DFT results

Within r2SCAN on HSE06 geometries, a defect pair of a substitutional Na impurity at the Zn site and a substitutional N impurity at the O site in wurtzite ZnO (P63mc, no. 186) (charge -1, spin 1/2, about C3v symmetry, nucleus: Zn with 1 N at 1.93 Å and 3 O at 1.98 to 2.01 Å, 1.93 Å from the atom with the most spin, mean of 3 alike) is found to have an eQV_zz/h (⁶⁷Zn) of -16.6 MHz and an atomic spin population (Voronoi partitioning) of 0.013 electrons. Within HISS, a substitutional O impurity at the C site in 3C-SiC (overall spin moment 0 μB when the defect charge is +2, 1 μB when it is +1) (remark: such barriers missed their lab check, and real ones can be far lower) is found to have a classical e⁻ capture barrier (CCD curve crossing, q_initial = +2) of 0.11 eV and a Marcus barrier for conduction-band electron capture by the +2 charge state of 0.10 eV. Within r2SCAN-D4//ωB97X-D3(BJ), the gas-phase silylation Ru(acac)2(CO)2 + SiH2Cl2 → Ru(SiHCl2)(acac)(CO)2 + Hacac (Hacac: acetylacetone (enol), acac: acetylacetonate) (remark: not checked against measurements; part of the path wasn't followed, so the barrier may be higher) is found to have a singlet TS enthalpy relative to isolated reactants (T = 298 K) of 72.6 kJ mol⁻¹. Within ωB97M-V/C-PCM//B3LYP-D4, the aqueous cleavage of the Si-O bond of Si(C6H5)(OH)2-OSiH3 (a cluster model of a low-k film or a silane's monolayer) by H3PO4 (3 further explicit waters, etchant at 1 mol/L, associative path) (remark: this method missed its lab check; the change with temperature is unreliable) is found to have a log10 of the per-bond transition state theory rate in s⁻¹ at 80 °C in 1 M etchant of 0.5 and a log10 of the per-bond transition state theory rate in s⁻¹ at 160 °C in 1 M etchant of 0.8. interstitial oxygen near the interfaces of SiO2 on the polar basal faces of 4H-SiC (2.0 Å into the amorphous SiO2 from interface 2, the C face, (000-1), of 4H-SiC against SiO2, bonded to 1 O + 1 Si at charge 0, bonded to 2 Si at charge -2) was studied in HSE (remark: one site in one model; its rebonding leaves an atom further out short of a bond; not converged with the cell's size; its depth differs with its charge; this method missed its lab check), where its disproportionation energy U_eff for 2 D^q → D^(q+1) + D^(q−1), q = -1 equals 1.02 eV. The band of the bend of OH bonded to three La (the lower in wavenumber of 2 such; 5 modes per cell) at the reacting site after the step O-H* + MoO2Cl2 → O-MoO2Cl* + HCl on hydroxylated h-La2O3(0001) slab carrying 10.0 OH groups per nm² (computational cell 1.2 nm² in area) was studied in rev-vdW-DF2 (remark: such values missed their lab check in r2SCAN+rVV10; one of several forms of this termination; the product may have lower forms), where its intensity-weighted centroid of the harmonic frequencies equals 505 cm⁻¹. A defect pair of an interstitial H atom and a substitutional Al impurity at the Y site in bixbyite Y2O3 (q = +1, 6-fold coordinated Y site, host Y–O bond lengths 2.25–2.33 Å) was studied in r²SCAN, where its QTAIM charge of a single O atom 1.4 Å away from the defect centre equals -1.56 e, its QTAIM charge of a single O atom 1.8 Å away from the defect centre equals -1.45 e, its QTAIM charge of a single O atom 2.2 Å away from the defect centre equals -1.57 e, its QTAIM charge of a single O atom 2.3 Å away from the defect centre equals -1.57 e, its QTAIM charge of a single O atom 2.8 Å away from the defect centre equals -1.55 e and its QTAIM charge of a single O atom 3.1 Å away from the defect centre equals -1.43 e. A Ga atom (bonded to 4 O; 3.03 Å from the defect) at interstitial H (charge -1; as a hydroxyl; nearest metals Ga at 2.4 Å, Ga at 2.6 Å, Zn at 2.7 Å, Ga at 3.0 Å and Ga at 3.2 Å) in amorphous Ga-Zn oxide (Ga:Zn = 5:1) was studied in r²SCAN (remark: such values missed their lab check; a learned potential made the glass; metals trap two of the electrons; includes a lasting rearrangement of the glass), where its ⁷¹Ga quadrupole coupling constant (C_Q) equals -22.4 MHz and its EFG tensor asymmetry equals 0.46. An O atom (of a hydroxyl; neighbours In at 2.18 Å (which has 6 O), In at 2.21 Å (6 O), In at 2.44 Å (6 O); H at 0.994 Å; 0.99 Å from the defect) at interstitial H (charge +1; as a hydroxyl; nearest metals Zn at 2.2 Å, In at 2.4 Å, In at 2.6 Å, Ga at 2.6 Å and In at 2.9 Å) in amorphous In-Ga-Zn-O (In:Ga:Zn = 3:1:1) was studied in HSE06 on r2SCAN geometries (remark: such values missed their lab check; a learned potential made the glass), where its electric quadrupole coupling constant C_Q of the O-17 nucleus equals 5.46 MHz and its EFG tensor asymmetry equals 0.65. Within DD-PBE0 on r2SCAN geometries, an additional cobalt atom in the amorphous ZnSnO3 matrix (q = +3, EF = Eg/2 above the VBM, average of the lowest-energy sites of all cells) (remark: not checked against measurements; a learned potential made the glass) is found to have a solution energy relative to a free cobalt atom of -6.13 eV. substitutional carbon (C_O) near the interface in an amorphous Al2O3-on-In3GaZn2O8 stack, both layers amorphous (5.3 angstroms inside the In3GaZn2O8 (amorphous) from interface 1) was studied in r²SCAN (remark: one site in one model; one charge is only metastable; the glass itself may hold the carrier; includes a wider rearrangement of the stack; the same calculation in HSE06 missed its lab check), where its E(+5/+4) − EV, with EV of amorphous In3GaZn2O8 equals -0.48 eV. The 11 non-hydroxyl O atoms (those within 4 Å of the defect) at interstitial H (charge -1; as a hydroxyl; nearest metals In at 2.5 Å, In at 2.6 Å, In at 2.8 Å, In at 2.9 Å and In at 3.3 Å) in amorphous InZnO_x (In/Zn = 1/2) was studied in r²SCAN (remark: not checked against measurements; a learned potential made the glass; metals trap two of the electrons, and in HSE06 such forms are almost never as stable as charge +1; includes a lasting rearrangement of the glass; without the cell's charged background, about 0.2 eV higher per unit of positive charge), where its mean initial-state ΔEB(O 1s) relative to the same atoms with no defect equals 0.07 eV. A surface O atom (bonded to O and 3 Hf; 3.6 Å below the adsorbate-free surface's top heavy atom; one of 2 alike) beside reacted XeF2 (split into Xe (with no bond to the surface) and 2 × F (on Hf)) on a-HfO2 with F coverage of 6.7 nm⁻² (adsorbate coverage of 0.84 per nm²) was studied in r2SCAN on r2SCAN+rVV10 geometries (remark: one small patch, and a learned potential made the glass; the surface is metastable, as it has a lower form; other products may be lower; less sure, as electrons probably drifted into a level that the hole pulls down), where its O Bader charge (core-hole state, incl. hole charge) equals -0.40 e. Within PBE0-D3(BJ)//ωB97X-D3(BJ), the gas-phase dissociation MoO2(NH2)(iPr-amd) → MoO2(iPr-amd) + NH2 (iPr-amd: N,N'-diisopropylacetamidinato) (remark: not checked against measurements) is found to have a 0 K bond dissociation energy of 2.70 eV. A defect pair of an interstitial H atom and an interstitial H atom in zircon-type ZrSiO4 (charge -1, spin 1/2, about C1 symmetry, nucleus: O with 1 Si at 1.61 Å and 2 Zr at 2.22 to 2.23 Å, 2.23 Å from the atom with the most spin) was studied in HSE (remark: this charge is never the stable one; the sign means little, as η is near 1), where its electric quadrupole interaction constant eQV_zz/h of O-17 equals -2.62 MHz and its asymmetry parameter of the electric-field-gradient (EFG) tensor equals 0.94. An ordered monolayer of the thiol C11H24S (R-SH → RS* + ½ H2, R = undecyl) on clean aluminum (111) surface (molecules packed at 4.84 per nm², 1 to a cell) was studied in r2SCAN+rVV10 on rev-vdW-DF2 geometries (remark: this kind of calculation missed its lab check; such changes were mostly too negative; a thicker slab binds a little more weakly), where its coating-induced work function change equals -1.01 eV. Within rev-vdW-DF2, the reaction RuCl4* + Si* → RuCl3* + SiCl* on Ru/Si-terminated CsCl-type RuSi(110) precovered with 14.4 Si per nm² (slab area 0.97 × 10⁻¹⁴ cm² per cell) (remark: this method missed its lab check on clean surfaces' barriers; the surface itself rearranges; only an estimate, as no saddle converged; it binds differently on the clean surface) is found to have a change in transition-state energy from the clean surface, with both energies relative to the gas of 2.85 eV. P_Si associated with H near the interface between SiO2 and Si(001), model 3 (at a depth of 0.3 Å in the Si from interface 1) was studied in HSE (remark: one site in one model; the passivant doesn't stay bonded at the defect; not checked against measurements), where its detachment energy of hydrogen as a free atom, with the charge state staying at 0 equals 3.91 eV, its binding energy referenced to a single H atom in vacuum (p-type limit with EF at the Si VBM, positive for exothermic binding) equals 2.83 eV, its energy gained on binding a free hydrogen atom when the Fermi level lies at silicon mid-gap equals 3.39 eV and its Eb vs. free H atom (EF = EC of Si, positive if bound) equals 3.91 eV. Within r2SCAN ΔSCF on r2SCAN+rVV10 geometries, a C atom (bonded to 3 H and C; one of 3 alike) of intact adsorbed AsH2(tBu) on bare Cu(111) surface (adsorbate coverage of 1.14 per nm²) (remark: not checked against measurements; the hole is probably overscreened in this small cell) is found to have a core-level C 1s binding-energy shift (relative to C bonded to 3 H and C in gaseous AsH2(tBu), after adding the adsorbate-free surface's work function) of -0.73 eV and a final-state (screening) part of the C 1s shift (relative to C bonded to 3 H and C in gaseous AsH2(tBu), after adding the adsorbate-free surface's work function) of -1.92 eV. A Zn atom (bonded to 3 O; 3.53 Å from the defect) at an O vacancy holding two H (charge 0; as two H on metals; the missing O was bonded to 4 Zn; nearest metals Zn at 2.0 Å, Zn at 2.1 Å, Zn at 2.4 Å, Zn at 2.8 Å and Zn at 2.9 Å) in amorphous Ga-Zn oxide (Ga:Zn = 1:5) was studied in HSE06 on r2SCAN geometries (remark: such values missed their lab check; a learned potential made the glass; includes a lasting rearrangement of the glass), where its QCC C_Q for Zn-67 equals 51.8 MHz. A defect pair of a vacancy on the O sublattice and a substitutional Ga impurity at the Sn site in rutile SnO2 (P42/mnm, no. 136) (charge +2, spin 1/2, about Cs symmetry, nucleus: Sn with 6 O at 2.05 to 2.11 Å, 4.7 Å from the atom with the most spin, mean of 2 alike) was studied in HSE, where its atomic spin population (Voronoi partitioning) equals 0.000 electrons and its d contribution to the site's PAW-sphere spin magnetisation equals 0.001 electrons. NH3* + Br* → NH2* + HBr* on the Si-terminated HfSi(210) surface (b < c < a) was studied in rev-vdW-DF2 (remark: this method missed its lab check; a lower path, on which other bonds change too, may exist), where its Ea relative to separately adsorbed reactants equals 2.13 eV. Within TASK, C on Ga's site with added H near the interface of SiO2 on the polar faces of GaN (3.7 Å into the GaN from interface 1, the Ga face, (0001), of GaN against SiO2) (remark: one site in one model; the passivant doesn't stay bonded at the defect; the same calculation in HSE06 missed its lab check) is found to have an ε(+2/0) − E_VBM, GaN of 1.41 eV. Within HSE06 on r2SCAN geometries, an In atom (bonded to 4 O at 2.00 to 2.22 Å) in amorphous InGaO_x (In/Ga = 3/1) (melt-quench model no. 7, without defects) (remark: such values missed their lab check, which had only other elements; a learned potential made the glass) is found to have a ¹¹⁵In NMR quadrupolar coupling parameter C_Q of -443 MHz. Within r²SCAN, VSi2 (P6222, no. 180) (C40 crystal, stretched in the [0001] direction, cell otherwise free to relax) (remark: run without spin, though a magnetic state lies lower at the highest stress) is found to have a shortest Si–Si bond length at peak stress among bonds present in the unstrained crystal of 2.52 Å, a maximum Si-Si distance at maximum stress among pairs that are neighbors at zero strain of 2.83 Å, a smallest vanadium–silicon separation at maximum stress between atoms that were neighbours at zero strain of 2.54 Å and a maximum V–Si bond length at peak stress (bonds as defined in the unstrained crystal) of 2.84 Å. the reaction Ru(tmm)(CO)3* → Ru(tmm)(CO)2* + CO* on Al-terminated RuAl(100) precovered with 14.9 Al per nm² (1.61 nm² cell, tmm: trimethylenemethane) was studied in r2SCAN+rVV10//rev-vdW-DF2 (remark: the same calculation in rev-vdW-DF2 missed its lab check on clean surfaces' barriers; the surface itself rearranges; an adsorbed state may be short-lived; the saddle has no imaginary mode on a rigid slab; the layer is metastable), where its activation energy from the adsorbed reactant equals 0.09 eV. H interstitial near the interface between Al2O3 and In-terminated InAs(001) (2.1 Å into the InAs from interface 2, the lower cation-terminated (001) face of InAs against Al2O3, bonded to 1 As at charge +1, bonded to 1 In at charge -1) was studied in HSE (remark: one site in one model; one charge is only metastable; includes a wider rearrangement of the stack; not converged with the cell's size; this method missed its lab check; includes rebonding), where its mass-weighted atomic displacement on charge capture or emission, ΔQ (+1/-1) equals 14.3 amu^½ Å. the reaction [Bi(C2H8N2)(H2O)5]³⁺ + C2H8N2 ⇌ [Bi(C2H8N2)2(H2O)4]³⁺ + H2O in aqueous solution (ligand, in any protonation state: ethylenediamine) was studied in ωB97M-V/SMD//B3LYP-D4 with no outer waters (remark: this method missed its lab check; the method's mean absolute error on like measurements is 9.3 log units), where its common logarithm of the equilibrium binding constant at 25 °C equals 9.7 and its standard Gibbs free energy of reaction at 25 °C equals -55.1 kJ mol⁻¹. HfO2:Gd (Pca2₁, 6.25% cation-site substitution, 1.56% of O sites vacant for charge balance) ((001) thin film, -3% epitaxial strain, one Hf30Gd2O63 SQS supercell, lowest unconstrained path found for ferroelectric switching of 32 f.u.) was studied in r²SCAN (remark: not checked against measurements; the path passes a structure below both polar states), where its barrier height for polarization switching equals 25.0 meV per formula unit. Within rev-vdW-DF2, the reaction H2O2* → 2 OH* on Rh(111) precovered with 1.3 hfac per nm² (1.57 nm² cell, hfac: hexafluoroacetylacetonate) (remark: this method missed its lab check on clean surfaces' barriers; the saddle is mainly another motion than the bond's breaking) is found to have a reverse barrier height, Eb,rev, from products at infinite separation on the surface of 2.80 eV. interfacial diffusion of B at the Mo(110)/β-Si3N4(0001) coincidence interface (coincidence-site match of 15:2 surface cells, θ = 19.5°, Si3N4 strain 3.6%, 1.5%) was studied in RPBE (remark: the same calculation in r2SCAN missed its lab check; an idealized interface; some host atoms leave their sites in the lowest form), where its Em of interstitial B along [-111] equals 2.09 eV and its Em of interstitial B along [1-12] equals 1.80 eV. C diffusion along the Σ7 (21-30)[0001] symmetric tilt grain boundary in hcp Ru was studied in RPBE (remark: the same calculation in r2SCAN missed its lab check), where its relative energy of substitutional C, referenced to the most stable C state there equals 0.77 eV and its relative energy of interstitial C, referenced to the most stable C state there equals 0.00 eV.